First-principles data

SevenNet-l3i5 (machine-learned potential) gives a neutral Ta antisite on the vanadium site (site 3 of 4) in HfTa3V8 (P3m1, trigonal) (36-site supercell, all Δμ = 0 relative to the elemental phases) a ΔE_f of 0.58 eV.
HSE06 predicts that a neutral vacant Ru site in Ti2MoRu (P4/mmm, tetragonal) (32-site supercell, all Δμ = 0 relative to the elemental phases) (remark: doubtful: it includes the strain energy of another functional's geometry) has a ΔE_f of 3.94 eV.
PBEsol predicts that a neutral vacant Hf site in Y2HfZrN4 (P2/m, monoclinic) (64-site supercell, all Δμ = 0 relative to the elemental phases) (remark: doubtful) has a ΔE_f of 4.50 eV.
optB88-vdW predicts that a neutral vacant Nb site (site 3 of 3) in Nb3V2CN4 (P3m1, trigonal) (40-site supercell, all Δμ = 0 relative to the elemental phases) (remark: doubtful: it includes the strain energy of another functional's geometry) has a ΔE_f of 3.49 eV.
MACE-MPA-0+D3(BJ) (machine-learned potential) predicts that a neutral vacant B site in AlBNP (R3m, rhombohedral) (64-site supercell, all Δμ = 0 relative to the elemental phases) has a ΔE_f of 1.82 eV.
HSE06 gives a neutral B vacancy in SnB2TiO6 (R-3) (40-atom cell, from the pure elements) (remark: doubtful: it includes the strain energy of another functional's geometry) a ΔE_f of 5.84 eV.
HSE06 predicts that a neutral vacant Si site (next to 4 Si) in ordered Sn0.5Ge0.125Si0.375 (R3m, rhombohedral) (32-site supercell, all Δμ = 0 relative to the elemental phases) (remark: doubtful: it includes the strain energy of another functional's geometry) has a ΔE_f of 2.05 eV.
PBEsol predicts that neutral N in an interstitial position in Hf2TaNbC4 (I4/mmm, tetragonal) (32-site supercell, all Δμ = 0 relative to the elemental phases) has a ΔE_f of 3.47 eV.
r²SCAN gives a neutral vacant Cu site in Cs2AgCuO4 (Amm2, orthorhombic) (32-site supercell, all Δμ = 0 relative to the elemental phases) (remark: doubtful) a ΔE_f of 5.35 eV.
HSE06 gives a neutral vacant O site (next to 4 Ga) in MgZnGa4O8 (R3m, rhombohedral) (28-site supercell, all Δμ = 0 relative to the elemental phases) a ΔE_f of 5.25 eV.
PET-OMat-S (machine-learned potential) gives a neutral Cd antisite on the Yb site in YbCu4Cd (F-43m, cubic) (24-site supercell, all Δμ = 0 relative to the elemental phases) a ΔE_f of 1.79 eV.
PBEsol+D3 gives a neutral Ga-on-B antisite in a sheet of GaBNP (32-atom cell, from the pure elements) (remark: doubtful: it includes the strain energy of another functional's geometry) a ΔE_f of 1.57 eV.
LDA predicts that neutral Li in an interstitial position in ScAuO3 (Cmmm, orthorhombic) (30-site supercell, all Δμ = 0 relative to the elemental phases) (remark: doubtful: it includes the strain energy of another functional's geometry) has a ΔE_f of -2.21 eV.
SevenNet-0 (machine-learned potential) gives neutral N in an interstitial position in Mg3La4Ag (P4/mmm, tetragonal) (32-site supercell, all Δμ = 0 relative to the elemental phases) a ΔE_f of -2.55 eV.
MACE-MPA-0 (machine-learned potential) predicts that a neutral Sb antisite on the Ga site (5-fold site) in Sr2Pt4Ga3Sb (P-4m2, tetragonal) (30-site supercell, all Δμ = 0 relative to the elemental phases) has a ΔE_f of 0.28 eV.
PBEsol+D3 gives a neutral vacant F site in ordered Ba0.75Ca0.25F2 (I4/mmm, tetragonal) (24-site supercell, all Δμ = 0 relative to the elemental phases) (remark: doubtful) a ΔE_f of 7.05 eV.
r2SCAN+SOC gives a neutral Ir-on-Mg antisite (next to 3 Ir and 5 Rh) in Mg4IrRh3 (R-3m) (32-atom cell, from the pure elements) (remark: doubtful: it includes the strain energy of another functional's geometry) a ΔE_f of 0.68 eV.
r²SCAN gives a neutral vacant Fe site (next to 2 Co, 4 Fe, 2 Mn and 4 Ni) in MnFe4CoNi2 (P2/m, monoclinic) (32-site supercell, all Δμ = 0 relative to the elemental phases) (remark: doubtful: it includes the strain energy of another functional's geometry) a ΔE_f of 1.31 eV.
PET-OMAD-S (machine-learned potential) predicts that a neutral vacant Al site (site 1 of 2) in In2GaAlSb4 (Pm, monoclinic) (32-site supercell, all Δμ = 0 relative to the elemental phases) has a ΔE_f of 2.11 eV.
PET-OMAD-S (machine-learned potential) gives a neutral Ta-on-Hf antisite (next to 6 S) in Hf2TaS4Se2 (P3m1) (36-atom cell, from the pure elements) (remark: doubtful: it includes the strain energy of another functional's geometry) a ΔE_f of 1.89 eV.
SG4 gives a neutral vacant Mg site (site 3 of 5) in ordered Mg7In0.5Ga0.5 (P4/mmm, tetragonal) (64-site supercell, all Δμ = 0 relative to the elemental phases) (remark: doubtful: it includes the strain energy of another functional's geometry) a ΔE_f of 0.66 eV.
TM predicts that a neutral vacant Al site (next to 4 Al, 4 Cu and 4 Pt) in Pt3Cu2Al3 (P4mm, tetragonal) (32-site supercell, all Δμ = 0 relative to the elemental phases) (remark: doubtful: it includes the strain energy of another functional's geometry) has a ΔE_f of 1.99 eV.
SevenNet-0 (machine-learned potential) predicts that a neutral vacant Ge site (site 1 of 2) in ScGe2TaO8 (I-4m2, tetragonal) (24-site supercell, all Δμ = 0 relative to the elemental phases) has a ΔE_f of 10.17 eV.
PET-OMAD-S (machine-learned potential) gives a neutral Pt vacancy (5-fold site) in Ca2RuPt3Si4 (P-4m2) (30-atom cell, from the pure elements) a ΔE_f of 2.87 eV.
HSE06 gives a neutral vacant La site in LaNiAl4Ge2 (R-3m, rhombohedral) (32-site supercell, all Δμ = 0 relative to the elemental phases) (remark: doubtful: it includes the strain energy of another functional's geometry) a ΔE_f of 4.41 eV.
OFR2 predicts that a neutral Ti-on-Ni antisite in BaTiNiP2 (I-4m2) (25-atom cell, from the pure elements) (remark: doubtful: it includes the strain energy of another functional's geometry) has a ΔE_f of 0.40 eV.
PBEsol predicts that a neutral vacant Zn site in ordered Mg0.5Zn0.5S (I-42d, tetragonal) (32-site supercell, all Δμ = 0 relative to the elemental phases) has a ΔE_f of 4.68 eV.
r2SCAN+SOC predicts that a neutral Se antisite on the Te site (next to 3 Ge) in Sn2Ge3Se2Te3 (R3m, rhombohedral) (40-site supercell, all Δμ = 0 relative to the elemental phases) (remark: doubtful: it includes the strain energy of another functional's geometry) has a ΔE_f of -0.26 eV.
HSE06 predicts that a neutral vacant Fe site (site 2 of 3) in Fe5Pt6Ni (Cmmm, orthorhombic) (36-site supercell, all Δμ = 0 relative to the elemental phases) (remark: doubtful: it includes the strain energy of another functional's geometry) has a ΔE_f of 1.49 eV.
r²SCAN gives a neutral vacant P site in La3Rh9P2 (P-3m1, trigonal) (28-site supercell, all Δμ = 0 relative to the elemental phases) a ΔE_f of 3.90 eV.
PET-OMat-S (machine-learned potential) gives a neutral Cr vacancy in CrSeBr (P3m1) (27-atom cell, from the pure elements) (remark: doubtful: it includes the strain energy of another functional's geometry) a ΔE_f of 2.23 eV.
r2SCAN+SOC predicts that a neutral Ga antisite on the Ti site (next to 3 As, 3 Ga and 2 Ti) in Ti10Ga3As3 (P-62m, hexagonal) (48-site supercell, all Δμ = 0 relative to the elemental phases) (remark: doubtful: it includes the strain energy of another functional's geometry) has a ΔE_f of 1.74 eV.